Simulation summary

MACE-MPA-0+D3(BJ) (machine-learned potential) run on K2NaTaO8 (I-42m) (remark: doubtful: it relaxed to a cell whose proportions differ from the given one's by over 8%) finished: shear modulus (Hill average) = 8.74 GPa, Young's modulus (Hill average) = 24.37 GPa, elastic constant C11 = 81.98 GPa, elastic constant C12 = 31.57 GPa, elastic constant C13 = 26.82 GPa, elastic constant C33 = 37.80 GPa
MACE-MPA-0 (machine-learned potential) run on InAg6Al (P-6m2) finished: shear modulus (Hill average) = 24.14 GPa, Young's modulus (Hill average) = 65.76 GPa, elastic constant C11 = 108.0 GPa, elastic constant C12 = 65.37 GPa, elastic constant C13 = 59.95 GPa, elastic constant C33 = 128.9 GPa
GGA-PBEsol run on KInH2 (Cmcm) finished: shear modulus (Hill average) = 9.94 GPa, Young's modulus (Hill average) = 24.79 GPa, highest zone-centre vibration of the computed cell = 1473 cm⁻¹, Poisson's ratio (Hill average) = 0.248, longitudinal speed of sound in a polycrystal = 3.095 km/s, transverse speed of sound in a polycrystal = 1.792 km/s
PET-MAD-S 1.6+D3(BJ) (machine-learned potential) run on Ba4Zn2As3P (Cm) finished: shear modulus (Hill average) = 20.20 GPa, Young's modulus (Hill average) = 52.77 GPa, highest zone-centre vibration of the computed cell = 261.2 cm⁻¹, energy of mixing from Ba2ZnAs2 and Ba2ZnP2 in the Ibam structure = 1.129 meV/atom, Poisson's ratio (Hill average) = 0.306, longitudinal speed of sound in a polycrystal = 3.694 km/s